crystal, symmetry, case, functional, calculated band gap [eV]
sinoite (disilicon dinitride oxide), -, "biaxial ε_∥ = -1.5%, (010) plane", HSE, 6.91
ScCo2Ag, P4/mmm, -, PBEsol+DMFT, 0.00
In₂B₂AsP₃, P3m1, -, r²SCAN, 0.00
CdIn2SiN4, I-42m, at 10 GPa, r²SCAN, 1.00